Computed values

hydroxylated m-ZrO₂(1̄11) at a bridging OH coverage of 4.5 nm⁻², N atom (in C4H12N2Zr; bonded to 2 C and Zr, and to Zr of the surface) of the adsorbed product of the step O-H* + O-Zr(NMe2)3* → (O)2Zr(NMe2)2* + HNMe2 (earlier: Zr(NMe2)4 binds at O-H and loses NMe2 as HNMe2), coverage 0.75 per nm² | r2SCAN ΔSCF on r2SCAN+rVV10 geometries (remark: not checked against measurements; the product may have lower forms) | N 1s core-level shift relative to N bonded to 2 C and Zr in gas-phase Zr(NMe2)4: -0.32 eV | N 1s initial-state CLS (vs. N bonded to 2 C and Zr in gas-phase TDMAZr): 0.73 eV | ΔBE_FS(N 1s) vs. N bonded to 2 C and Zr in gas-phase Zr(N(CH3)2)4: -1.05 eV
a-HfO₂ (6.7 OH/nm²), N atom (bonded to 2 C and Zr, and to Hf of the surface) of intact adsorbed ZrCp(NMe2)3, coverage 0.84 per nm² | PBEsol ΔSCF on r2SCAN+rVV10 geometries (remark: not checked against measurements; one small patch, and a learned potential made the glass; a bond of the surface opens) | ΔE_B(N 1s) referenced to the mean of 3 N atoms bonded to 2 C and Zr in gas-phase CpZr(NMe2)3: -0.30 eV
dehydrated amorphous SiO₂ with strained, exposed Si sites and 1.4 free OH/nm², N atom (bonded to 2 C and Zr) of intact adsorbed ZrCp(NMe2)3, coverage 0.69 per nm² | PBEsol ΔSCF on r2SCAN+rVV10 geometries (remark: not checked against measurements; one small patch, and a learned potential made the glass; the surface is metastable, as it has a lower form; partly dissociated, with a bond stretched by over 18%; at best metastable, as a reacted form is lower) | ΔE_B(N 1s) referenced to the mean of 3 N atoms bonded to 2 C and Zr in gas-phase CpZr(NMe2)3: 1.62 eV
a-InGaZnO₄ (6.9 OH/nm²), N atom (in C8H20N2OTa; bonded to C and Ta) of the adsorbed product of the step O-Ta(NtBu)(NEt2)2* + H2O → O-Ta(NtBu)(NEt2)(OH)* + HNEt2 (earlier: Ta(NtBu)(NEt2)3 binds at O-H and loses NEt2 as HNEt2), coverage 0.86 per nm² | HSE06 ΔSCF on r2SCAN+rVV10 geometries (remark: not checked against measurements; one small patch, and a learned potential made the glass; the surface is metastable, as it has a lower form; the product may have lower forms) | core-level N 1s binding-energy shift (relative to N bonded to C and Ta in gaseous Ta(NtBu)(NEt2)3): -0.70 eV
Al₀.₂₅Ga₀.₇₅N capped with Si₃N₄ on its polar surfaces, N atom (bonded to 1 H at 1.02 Å and 2 Si at 1.69 to 1.72 Å; 2.8 Å from the defect's centre; 2.8 Å into the amorphous Si3N4 from the interface at the metal face (0001) of Al0.25Ga0.75N) at an N dangling bond (backed by two Si and one Ga) (charge -1; 1.1 Å into the amorphous Si3N4 from the interface at the metal face (0001) of Al0.25Ga0.75N) in a stack | PBEsol ΔSCF on HSE06 geometries (remark: atoms' shifts narrowly missed their lab check; one small model of the interface) | ΔBE (N 1s, same atom, with defect minus without): -0.76 eV | N 1s initial-state shift referenced to the same atom without the defect: -0.75 eV | final-state term of ΔE_B(N 1s) relative to the same atom in the defect-free model: -0.01 eV
bare β-Si3N4(0001), N atom (in C8H21N2Si; bonded to 2 C and Si, and to Si of the surface) of reacted SiH2(NEt2)2 (split into C8H21N2Si (on N and Si) and H (on Si)), coverage 0.67 per nm² | r2SCAN ΔSCF on r2SCAN+rVV10 geometries (remark: not checked against measurements; the surface is metastable, as it has a lower form; other products may be lower) | core-level N 1s binding-energy shift relative to N bonded to 2 C and Si in gaseous SiH2(NEt2)2: 2.37 eV | initial-state part of the N 1s shift (relative to N bonded to 2 C and Si in gaseous SiH2(NEt2)2): 3.82 eV | final-state (screening) part of the N 1s shift (relative to N bonded to 2 C and Si in gaseous SiH2(NEt2)2): -1.45 eV
(101̄0) surface of AlN with one NH₂ group bound to each outermost aluminum atom and one hydrogen atom to each outermost nitrogen atom, N atom (in C6H18N3Sn; bonded to 2 C and Sn; accepting an H bond from N) of the adsorbed product of the step N-H* + Sn(NMe2)4 → N-Sn(NMe2)3* + HNMe2, coverage 1.08 per nm² | HSE06 ΔSCF on r2SCAN+rVV10 geometries (remark: not checked against measurements; the product may have lower forms) | nitrogen 1s binding energy minus that of nitrogen bonded to 2 carbon atoms and one tin atom in gaseous Sn(NMe2)4: -1.54 eV
a-Al₂O₃ (7.2 OH/nm²), N atom (in C11H24N3Zr; bonded to 2 C and Zr; accepting an H bond from O; one of 2 alike) of reacted ZrCp(NMe2)3 (turned into C11H24N3Zr (with H from the slab, on O)), coverage 0.45 per nm² | HSE06 ΔSCF on r2SCAN+rVV10 geometries (remark: not checked against measurements; one small patch, and a learned potential made the glass; the surface is metastable, as it has a lower form; other products may be lower) | ΔE_B(N 1s) referenced to the mean of 3 N atoms bonded to 2 C and Zr in gas-phase CpZr(NMe2)3: 0.16 eV
metal-insulator-metal stack of monoclinic (010) HfO₂ with (001) TiN electrodes and an additional oxygen dose of 3.7 × 10¹⁴ atoms/cm², N atom (bonded to 5 Ti at 2.04 to 2.10 Å; 2.3 Å from the defect's centre; 2.2 Å into the electrode from the electrode's outer plane) at a Ti vacancy (in the electrode's outer plane) in a stack | LAK ΔSCF on r2SCAN geometries (remark: atoms' shifts narrowly missed their lab check; one small model of the interface; includes a wider rearrangement of the stack; atoms move off their sites) | ΔBE (N 1s, same atom, with defect minus without): -0.58 eV
bare Co(0001), N atom (bonded to N and C, and to 2 Co of the surface) of intact adsorbed benzotriazole, coverage 1.19 per nm² | RPBE ΔSCF on r2SCAN+rVV10 geometries (remark: not checked against measurements) | core-level N 1s binding-energy shift (relative to N bonded to N and C in gaseous benzotriazole, after adding the adsorbate-free surface's work function): -0.76 eV
BN in F-43m, Mg on B's site next to a vacancy of N, charge 0, atom: N with 3 B at 1.50 Å and 1 Mg at 1.91 Å, 1.9 Å from the defect | HSE06 ΔSCF on r2SCAN geometries (remark: such values missed their lab check) | ΔBE(N 1s) vs. defect-free bulk: -1.59 eV
bare rutile TiO2(110), N atom (in C2H6N; bonded to 2 C, and to Ti of the surface) of reacted Hf(NMe2)4 (split into C6H18HfN3 (on O and Ti) and C2H6N (on Ti)), coverage 0.87 per nm² | PBEsol ΔSCF on r2SCAN+rVV10 geometries (remark: not checked against measurements; other products may be lower) | N 1s core-level shift with respect to N bound to 2 C and Hf in gas-phase Hf(NMe2)4: 0.68 eV